First-principles data

We ran r2SCAN+rVV10 on Sr3CdBr8 (space group C222) and found that its E_above_hull is 81 meV per atom, its cohesion energy is 3.58 eV/atom and its calculated density is 3.74 g/cc.
We ran r2SCAN on LaPd2Bi (space group Pmmn) and found that its La 5d orbital occupancy per atom is 2.0, its occupied La 5d band centre relative to EF is -2.77 eV, its La 4f orbital occupancy per atom is 0.2, its occupied La 4f band centre relative to EF is -2.33 eV, its Pd 4d orbital occupancy per atom is 9.4 and its occupied Pd 4d band centre relative to EF is -3.00 eV.
We ran r2SCAN on Cs2RbF3 (space group Immm) and found that its hole effective mass along the b axis is 0.86 m_e, its effective mass of holes in the a direction is 11 m_e and its hole mass parallel to the c-axis is 21 m_e.
When InTaVO6 (space group C2/c) is calculated with r2SCAN+U, the G is 81.7 GPa, the E-modulus is 213 GPa, the Poisson's ratio σ is 0.30, the calculated density is 7.11 g/cc, the B is 175 GPa and the universal anisotropic index is 0.35.
When KAu3Sn3 (space group Pmmn) is calculated with r2SCAN, the interband ε2 at 0.5 eV is 64, the interband ε2 at 0.75 eV is 52, the interband ε2 at 1 eV is 39, the interband ε2 at 1.25 eV is 37, the interband ε2 at 1.5 eV is 35 and the interband ε2 at 2 eV is 22.
When SrAuZn (space group P-6m2) is calculated with r2SCAN, the calculated energy gap is 0.00 eV.
We ran r2SCAN shifted to the HSE06 gap on SrCa(SO4)2 (space group P-3m1) and found that its refractive index for 589 nm light polarised normal to the c axis is 1.57 and its refractive index along the c axis at 589 nm is 1.59.
We ran r2SCAN+rVV10 on FeAgSb6 (space group C2/m) and found that its ρλ product along the least favorable axis is 47.8 ×10⁻¹⁶ Ω m² and its charge-current spin polarization Pj is 43 %.
We ran r2SCAN on BaPtCu (space group P-6m2) and found that its unscreened Drude plasma frequency ħω_p is 4.01 eV, its minimum unscreened plasma energy over polarizations is 2.66 eV, its position of the lowest plasmon resonance is 6.79 eV, its solar absorptivity of the opaque material is 56 %, its T_vis of a 10 nm film is 31 % and its hyperbolic spectral bandwidth Δ(ħω) is 0.00 eV.
When Mg5Rh (space group C2/m) is calculated with r2SCAN, the single-crystal elastic constant C11 is 89.7 GPa, the single-crystal elastic constant C12 is 33.6 GPa, the single-crystal elastic constant C13 is 20.4 GPa, the single-crystal elastic constant C22 is 111 GPa, the single-crystal elastic constant C23 is 44.5 GPa and the single-crystal elastic constant C33 is 78.1 GPa.
When Sr3CaMn2O8 (space group P4mm) is calculated with r2SCAN+U, the hole effective mass in the ab plane is 3.3 m_e and the hole mass parallel to the c-axis is 1.2 m_e.
When LiSrLaTeO6 (space group F-43m) is calculated with r2SCAN, the avg. Bader charge (Li) is 0.91 e, the avg. Bader charge (Sr) is 1.64 e, the avg. Bader charge (La) is 2.21 e, the avg. Bader charge (Te) is 3.43 e and the avg. Bader charge (O) is -1.37 e.
When MnFeNiAl (space group F-43m) is calculated with r2SCAN, the local magnetic moment on Mn is 3.10 Bohr magnetons and the local magnetic moment on Al is -0.06 Bohr magnetons.
When Ni3TeO8 (space group P2) is calculated with r2SCAN+U, the d ln μ/d ln V of the magnetic moment μ is 1.01 and the B is 172 GPa.
When MnAlCr4S8 (space group F-43m) is calculated with r2SCAN, the plasma energy ħω_p is 2.01 eV, the RMS Fermi velocity is 2.85 ×10⁵ m/s, the product of resistivity and mean free path is 35.6 ×10⁻¹⁶ Ω m² and the charge-current spin polarization Pj is 80 %.
We ran r2SCAN on YIn2F4 (space group I4/mmm) and found that its main component Vzz of the EFG tensor at Y is 0.23 ×10²¹ V/m², its asymmetry parameter η of the Y EFG tensor is 0.00, its main component Vzz of the EFG tensor at In is 10.9 ×10²¹ V/m², its asymmetry parameter η of the In EFG tensor is 0.00, its absolute value of eQV_zz/h at the indium nucleus is 204 MHz and its max. NQR freq. (In) is 34.0 MHz.
When CaHf7O15 (space group P-1) is calculated with r2SCAN, the cohesive energy including spin-orbit coupling is 7.48 eV/atom.
When AgSb2F11 (space group I4/mcm) is calculated with r2SCAN, the bulk modulus K is 30 GPa.
When Cs2HgTe2 (space group I4/mmm) is calculated with r2SCAN+rVV10 shifted to the HSE06 gap, the refractive index for 589 nm light polarised normal to the c axis is 1.88 and the refractive index along the c axis at 589 nm is 2.62.
We ran HSE06 on AcHAt2 (space group R3m) and found that its calculated energy gap is 3.88 eV.
When Pt2CuIn4 (space group R-3m) is calculated with r2SCAN, the interband ε2 at 0.5 eV is 84, the interband ε2 at 0.75 eV is 56, the interband ε2 at 1 eV is 30, the interband ε2 at 1.25 eV is 18, the interband ε2 at 1.5 eV is 13 and the interband ε2 at 2 eV is 11.
When CrRh5Ir2 (space group I4/mmm) is calculated with r2SCAN, the d ln μ/d ln V of the magnetic moment μ is 2.18 and the B is 273 GPa.
When Cs3HF2 (space group P-3m1) is calculated with r2SCAN+rVV10, the m*_DOS (electrons) is 0.57 m_e, the 300 K effective density of conduction-band states NC is 1.1e+19 cm^-3, the energy separation between the two lowest conduction bands is 0.77 eV, the hole effective mass is 16 m_e, the hole density-of-states effective mass is 16 m_e and the valence-band effective DOS at 300 K is 1.6e+21 cm^-3.
When PdPt2Sn6 (space group P-3m1) is calculated with r2SCAN, the plasma energy ħω_p is 5.65 eV, the RMS Fermi velocity is 9.87 ×10⁵ m/s, the product of resistivity and mean free path is 15.8 ×10⁻¹⁶ Ω m², the plasma frequency along the direction where it is lowest is 5.23 eV, the maximum plasma energy ħω_p is 5.84 eV and the resistivity scaling figure of merit ρλ for the best axis is 14.5 ×10⁻¹⁶ Ω m².
We ran r2SCAN on V4SiAs2 (space group I4/mcm) and found that its plasma energy ħω_p is 1.99 eV, its RMS Fermi velocity is 1.86 ×10⁵ m/s, its product of resistivity and mean free path is 24.8 ×10⁻¹⁶ Ω m², its plasma frequency along the direction where it is lowest is 1.73 eV, its maximum plasma energy ħω_p is 2.43 eV and its resistivity scaling figure of merit ρλ for the best axis is 18.0 ×10⁻¹⁶ Ω m².
We ran r2SCAN on TiPdPtCu (space group I-4m2) and found that its interband ε2 at 0.5 eV is 3.5, its interband ε2 at 0.75 eV is 9.2, its interband ε2 at 1 eV is 20, its interband ε2 at 1.25 eV is 33, its interband ε2 at 1.5 eV is 39 and its interband ε2 at 2 eV is 29.
When CaFe2(PO4)2(OH) (space group Pbam) is calculated with r2SCAN+U, the critical temperature for antiferromagnetic order is 17 K, the mean-field critical temperature is 121 K and the Curie–Weiss θ is -169 K.
We ran r2SCAN on PrCr4Al8 (space group I4/mmm) and found that its ρλ product along the least favorable axis is 58.3 ×10⁻¹⁶ Ω m².
We ran r2SCAN on WFeRuIr (space group Pmmm) and found that its volume-specific absorption cross-section σ_abs/V of a small sphere in H₂O (400–700 nm) is 7.3 μm²/μm³ and its volume-specific absorption cross-section σ_abs/V of a small sphere in H₂O (700–1350 nm) is 2.6 μm²/μm³.
We ran r2SCAN+rVV10 on C11H12O3 (space group P2_1) and found that its NN C–H separation is 1.08 Å, its NN C–O separation is 1.20 Å and its distance between nearest carbon atoms is 1.46 Å.
We ran r2SCAN on LaCo3Cu2 (space group P6/mmm) and found that its ρλ product along the least favorable axis is 30.8 ×10⁻¹⁶ Ω m².
We ran r2SCAN on Y5SbS4 (space group Immm) and found that its N_4d(EF) of Y in states/(eV·Y atom) is 0.71, its N_5s(EF) of Sb in states/(eV·Sb atom) is 0.007, its N_5p(EF) of Sb in states/(eV·Sb atom) is 0.12 and its N_3p(EF) of S in states/(eV·S atom) is 0.073.